Calculated properties

Compound  Space group  System  Method  Remark  Vacancy-induced Δμ_tot [μB]
monoclinic Al3 La1 Pt2  C2/m  neutral vacant Al site (Va_{Al})  r²SCAN  -  0.00
LaMgRh  Pnma  neutral La vacancy  r²SCAN  -  0.00
rhombohedral BiFeO3  R3c  neutral O vacancy  r²SCAN  -  0.00
orthorhombic Cu2 Mn5 Nd1 O12  Immm  neutral vacant O site (Va_{O})  r²SCAN  4f moments left out  2
CaCl2-type CaBr2  Pnnm  neutral vacant Ca site (Va_{Ca})  r2SCAN+rVV10  -  2
cubic K1 O3 Pa1  Pm-3m  neutral vacant O site (Va_{O})  r²SCAN  -  0.00
cubic Ga2 Hg1 O4  Fd-3m  neutral vacant O site (Va_{O})  r²SCAN  -  0.00
tetragonal Ag1 As1 In2 Se2  I-4m2  neutral vacant Se site (Va_{Se})  r2SCAN+rVV10  -  0.00
orthorhombic As1 Bi1 S3  Pna2_1  neutral vacant Bi site (Va_{Bi})  r²SCAN  -  1
PtZnGa  P42/mmc  neutral Zn vacancy  r²SCAN  -  0.00
orthorhombic Cs2 Hf1 Li2 Se4  C222  neutral vacant Se site (Va_{Se})  r2SCAN+rVV10  -  0.00
MgGeTeO6  P42nm  neutral O vacancy  r²SCAN  -  0.00